First-principles data

Q: What does DFT-LDA give for the point defect H(i)^0 in rhombohedral ordered Ge0.125Si0.875 in R3m, no. 160 (+1% biaxial strain in the (0001) plane (cubic {111}), 32-atom supercell, referenced to the pure elements)?
A: The E_f is 1.22 eV.

Q: What does DFT (PBE) give for a (10-10)-oriented trigonal Cd6Te5Se surface in P31m, no. 157 (slab thickness = 13.9 Å)?
A: The EA is 4.18 eV.

Task: estimate the DFT (PBE) result for Mg2Zn2S3Te in Amm2.
Answer: calculated band gap E_g 1.02 eV

Q: What does PET-MAD-S 1.6 (machine-learned potential) give for monoclinic SnSi2 in Cm, no. 8?
A: The atomic volume is 24.7 Å3/atom.

Task: estimate the DFT (PBE) result for a 2D sheet of orthorhombic WNbSe4 in Pmmn, no. 59 (1 ML).
Answer: density of states within about 0.2 eV of the Fermi energy 0.581 states/eV per atom

Task: estimate the r2SCAN meta-GGA result for trigonal TiHf2C3 in P-3m1, no. 164.
Answer: atomic volume 11.7 Å3/atom

Task: estimate the RPBE result for the point defect N(C) (site 3 of 6) in trigonal TiSiC2 in P3m1, no. 156 (4.17% N doping) (remark: doubtful).
Answer: net spin magnetic moment per cell 0.121 μB and maximum spin magnetic moment on a single atom 0.014 μB

Task: estimate the DFT (PBE) result for the (11-20) surface of Pb2SnSSe2 in P3m1 (6.5 Å film).
Answer: ionization energy 4.41 eV

Q: What does MACE-MPA-0 (machine-learned potential) give for the point defect Mg(Ga) in monoclinic ordered Ga0.25Al0.75As0.5Sb0.25P0.25 in Pm, no. 6 (on 1 of 4 sublattice sites)?
A: The energy of substitution is 0.25 eV.

Q: What does DFT (PBEsol) give for Na2MgSn in P63/mmc?
A: The calculated band gap E_g is 0.00 eV.

Q: What does DFT (PBEsol) give for monoclinic Al2ScB5N8 in Cm, no. 8?
A: The m_e* is 0.49 m₀.

Q: What does HSE06@PBE give for a (010)-oriented orthorhombic LaSeBr surface in Pnma, no. 62 (slab thickness = 9.0 Å)?
A: The calculated band gap E_g is 3.38 eV.

Task: estimate the PW91 result for the point defect Se(I) (2-fold site) in orthorhombic Ag2TlI3 in Cmcm, no. 63 (on 1 of 12 sublattice sites) (remark: doubtful: it includes the strain energy of another functional's geometry).
Answer: energy of substitution 1.63 eV

Task: estimate the HSEsol result for Ga substituting for Si (site 2 of 2) in SnGe2Si3N8 in C2 (1 in 6).
Answer: calculated width of the largest electronic gap close to E_F 2.187 eV, calculated energy of the lowest unoccupied state relative to the highest occupied state 1.129 eV, net spin magnetic moment per cell 1 μB and maximum spin magnetic moment on a single atom 0.502 μB

Task: estimate the DFT (PBE) result for a film, in (100) orientation, of PdSi (palladium monosilicide) (roughly 11 angstroms thick).
Answer: work function 4.84 eV

Task: estimate the HSE06+D3(BJ)-ATM result for a (110)-oriented chalcopyrite silver thiogallate surface (slab thickness = 10.2 Å).
Answer: EA 4.03 eV

Task: estimate the MACE-MPA-0 (machine-learned potential) result for the (001) surface of LiI in Fm-3m (5.9 Å film).
Answer: surface energy σ 0.07 J/m^2

Task: estimate the r2SCAN meta-GGA result for a (010)-oriented orthorhombic RuTiO4 surface in Cmmm, no. 65 (slab thickness = 6.7 Å).
Answer: work function 5.80 eV

Task: estimate the DFT-LDA result for the point defect P(S) in trigonal ordered PtS0.5Se1.5 in P3m1, no. 156 (on 1 of 4 sublattice sites) (remark: doubtful: it includes the strain energy of another functional's geometry).
Answer: energy of substitution 0.28 eV

Task: estimate the optB88-vdW result for the point defect V(Al)^0 (next to 1 As and 3 Bi) in rhombohedral GaAl3As3Bi in R3m, no. 160 (32-atom supercell, referenced to the pure elements) (remark: doubtful: it includes the strain energy of another functional's geometry).
Answer: E_f 0.51 eV

Q: What does DFT (PBE) give for a neutral C vacancy in La2C3 in I-43d (40-atom cell)?
A: The average outward movement of the atoms coordinating the defect site is -0.244 angstrom and the maximum change in position of a host atom is 0.362 angstrom.

Task: estimate the HSE06 hybrid DFT result for I substituting for S (site 3 of 4) in HfZrS4 in P-3m1 (1 in 24).
Answer: calculated energy of the lowest unoccupied state relative to the highest occupied state 0.000 eV

Task: estimate the rev-vdW-DF2 result for a 2D sheet of monoclinic ordered SnS0.5Se1.5 in Pm, no. 6 (3 ML).
Answer: calculated minimum direct energy gap 0.748 eV

Q: What does DFT (PBE) give for the point defect Hf(Ge)^0 (site 1 of 2) in monoclinic SnHfGe2O8 in C2, no. 5 (supercell size: 24 atoms)?
A: The calculated width of the largest electronic gap close to E_F is 2.781 eV and the calculated energy of the lowest unoccupied state relative to the highest occupied state is 2.781 eV.

Task: estimate the r2SCAN meta-GGA result for the (101) surface plane of tetragonal SrFe2As2 (Sr-122) in I4/mmm, no. 139 (slab thickness = 3.7 Å) (remark: doubtful: it includes the strain energy of another functional's geometry).
Answer: surface energy σ 1.22 J/m^2

Task: estimate the PBE+D3(BJ) result for a neutral Cl vacancy (next to 1 Ge and 1 Hg) in Cs2HgGeCl6 in Amm2 (30-atom cell, from the pure elements) (remark: doubtful: it includes the strain energy of another functional's geometry).
Answer: E_f 1.78 eV

Q: What does r2SCAN meta-GGA give for a (010)-oriented orthorhombic BaPd2SbBi surface in Pmm2, no. 25 (slab thickness = 12.2 Å)?
A: The work function is 3.76 eV.

Q: What does revTPSS give for NaO3Cl in P21/m?
A: The calculated band gap E_g is 5.38 eV.

Q: What does DFT (PBE) give for rhombohedral Ni4Pd in R-3m, no. 166?
A: The ΔH_f is 0.06 eV/atom.

Task: estimate the DFT (PBEsol) result for a (110)-oriented chalcopyrite magnesium silicon arsenide surface in I-42d, no. 122 (slab thickness = 8.4 Å).
Answer: surface energy σ 0.71 J/m^2

Q: What does DFT (PBE) give for a (100)-oriented tetragonal Al2NiTa surface in I-4m2, no. 119 (slab thickness = 3.7 Å) (remark: doubtful)?
A: The density of states within about 0.2 eV of the Fermi energy is 0.493 states/eV per atom.

Q: What does DFT (PBE) give for orthorhombic IrTiO4 in Cmmm, no. 65?
A: The density of states within about 0.4 eV of the Fermi energy is 0.359 states/eV per atom.